DFT results

With DD-PBE0, we obtain for Cl-doped amorphous Ga-Zn-O (one Cl_O, Ga:Zn = 1:1) (O site, originally CN = 3 with r(O–Ga) = 1.83, 1.84 Å and r(O–Zn) = 1.98 Å) (remark: a learned potential made the glass; not checked against measurements; one site in one model; includes a lasting rearrangement of the glass) a reaction energy for filling the oxygen vacancy with ½Cl2 (charge state 0 → +1, Fermi level at the CBM, negative if favorable) of -0.89 eV.